Calculated properties

formula; space group; system; theory; result
CuAuZr; P6̄m2, #187; substitutional cadmium impurity at the copper site, 1 of 12 replaced; LDA; DOS within ~0.4 eV of E_F 0.604 states/eV per atom
Pt₈YSr₃; Cm, #8; neutral platinum monovacancy (site 4 of 4), 36-atom supercell; HSE; DOS within ~0.4 eV of E_F 0.487 states/eV per atom
perovskite NiLaO₃; R3̄c, #167; substitutional rhodium impurity at the nickel site, Rh doping level: 25%; r2SCAN-L; "DOS within ~0.4 eV of E_F 0.373 states/eV per atom; spin polarization P close to the Fermi level 41.57 %; cell spin magnetic moment 3.001 μB; highest spin magnetic moment among all atomic sites 1.241 μB"
WNb₂HfN₄; P6̄m2, #187; -; AM05; DOS within ~0.4 eV of E_F 0.354 states/eV per atom
TaRu3B; Pm-3m; -; r2SCAN+rVV10; DOS within ~0.4 eV of E_F 0.280 states/eV per atom
Cu₄La₂MgSi₃; P4̄m2, #115; -; LDA; DOS within ~0.4 eV of E_F 0.432 states/eV per atom
Ta₂Ge; I4/mcm, #140; neutral nitrogen interstitial, 24-atom supercell; rVV10; DOS within ~0.4 eV of E_F 0.586 states/eV per atom
AuAgIn; I4mm; Mg substituting for In, 20% Mg; OFR2; DOS within ~0.4 eV of E_F 0.298 states/eV per atom